Simulation summary

## Ba2FeN2 (No. 12)
r2SCAN+U and HSE06 results
highest polar longitudinal frequency: 627 cm-1

## MnS3O9 (No. 9)
r2SCAN+U and HSE06 results
highest polar longitudinal frequency: 1369 cm-1

## spodiosite-type Ca2(AsO4)Cl
r²SCAN results
highest polar longitudinal frequency: 898 cm-1

## Y3RuO6 (No. 148)
r2SCAN and HSE06 results
highest polar longitudinal frequency: 662 cm-1

## zinc-blende AgI
r2SCAN and r2SCAN+rVV10 results
highest polar longitudinal frequency: 120 cm-1
observed: AgI (β, wurtzite, P63mc): zone-centre LO phonon 124 cm⁻¹ (single crystal, E1)

## Sr2NF (No. 227)
r²SCAN results
highest polar longitudinal frequency: 479 cm-1

## K2SrCdSb2 (No. 26)
r2SCAN and r2SCAN+rVV10 results
highest polar longitudinal frequency: 168 cm-1

## thenardite-type Ag2SO4
r²SCAN results
highest polar longitudinal frequency: 1122 cm-1

## Cs4Zn3F10 (No. 64)
r²SCAN results
highest polar longitudinal frequency: 477 cm-1

## AgCd2GaSe4 (No. 121)
r2SCAN and r2SCAN+rVV10 results
highest polar longitudinal frequency: 258 cm-1

## NiP4O11 (No. 14)
r2SCAN+U and HSE06 results
highest polar longitudinal frequency: 1407 cm-1

## La2Cu(SeO3)4 (P21/c)
r2SCAN and HSE06 results
highest polar longitudinal frequency: 849 cm-1